Computed values

WC run on 15R-carborundum, uniaxial [0001] strain of +0.5% finished: computed band gap = 1.84 eV; vs experiment: unstrained SiC (15R, R3m): band gap = 3.0 eV (indirect)
GGA-PBEsol run on SiSn (P-3m1, trigonal) finished: mean Fermi velocity = 4.811 10⁵ m/s
GGA-PBE run on Sb4SrZn4Zr (P2/m, monoclinic) finished: density of states within about 0.2 eV of the Fermi level = 0.452 states/eV per atom
PET-MAD-S 1.6 (machine-learned potential) run on InGa2Al2Sb5 (R3m) finished: shear modulus (Hill average) = 25.34 GPa, Young's modulus (Hill average) = 64.59 GPa, elastic constant C11 = 85.44 GPa, elastic constant C12 = 30.36 GPa, elastic constant C13 = 25.80 GPa, elastic constant C33 = 94.67 GPa
GGA-PBE run on MoNbSe4, nanosheet, -1.6% in-plane biaxial strain finished: computed band gap = 0.00 eV
LDA run on Mg2Zn5O7 (R3m) finished: computed band gap = 0.95 eV
r²SCAN run on AsAu3Se3 (R3c, rhombohedral) finished: density = 8.819 g/cm³, mean distance to the nearest neighbour = 2.440 Å, lattice constant a = 11.30 Å, lattice constant c = 9.217 Å, mean distance from the Au site to its 3 nearest neighbours = 2.757 Å
PBE+D3(BJ) run on Bi3Se4 (R-3m, rhombohedral), +1.6% axial strain along [1-100] at fixed cross-section finished: density of states within about 0.2 eV of the Fermi level = 0.379 states/eV per atom, uniaxial stress, positive in tension = 0.993 GPa
GGA-PBEsol run on Bi2TaNbO8 (Pm), -1.5% uniaxial strain along [100] finished: energy relative to the unstrained cell = 0.897 meV/atom, uniaxial stress, positive in tension = -1.037 GPa
r²SCAN run on C10Ge7SiSn2 (C2, monoclinic), shear strain of +2.25% between the [100] and [001] directions finished: electron effective mass = 0.34 electron masses
PET-OMAD-S (machine-learned potential) run on InBi (indium monobismuthide) (Pmmn, orthorhombic), under biaxial strain of -1% in the (001) plane finished: energy relative to the unstrained cell = 1.570 meV/atom, mean in-plane stress, positive in tension = -0.885 GPa
PET-OMat-S (machine-learned potential) run on GaInNSb (P3m1, trigonal), under biaxial strain of +1% in the (0001) plane finished: volume = 22.7 Å³ per atom